{"compound": "BaB4S7", "space_group": "No. 31", "method": "r²SCAN", "E_above_hull [meV atom⁻¹]": 15, "atomisation energy per atom [eV per atom]": 4.82, "theoretical density [g cm⁻³]": 3.35}
{"compound": "Pa2N3Cl", "space_group": "C2/m", "system": "at 300 K", "method": "r²SCAN+rVV10", "frequency ω at which the normalized cumulative κ_L of 100 nm grains reaches 50% [cm-1]": 66, "frequency ω at which the normalized cumulative κ_L of 100 nm grains reaches 90% [cm-1]": 379}
{"compound": "RbAuF6", "space_group": "R-3", "system": "electrons", "method": "HSE06 + SOC", "remark": "The electrons are so heavy that they may hop rather than move in bands, which the calculation assumes", "highest power factor normalised by the relaxation time at room temperature [×10¹⁰ W/(m K² s)]": 18, "highest power factor normalised by the relaxation time at 600 K [×10¹⁰ W/(m K² s)]": 15, "highest power factor normalised by the relaxation time at 900 K [×10¹⁰ W/(m K² s)]": 11}
{"compound": "TlBa2(OH)7", "space_group": "C2/c", "method": "r²SCAN", "electronic dielectric constant": 3.04, "ε_ionic": 8.70, "refractive index": 1.74, "n_max − n_min": 0.035, "optical reflectivity at photon energies below E_g": 0.073, "α_e [Å³ per formula unit]": 19.6}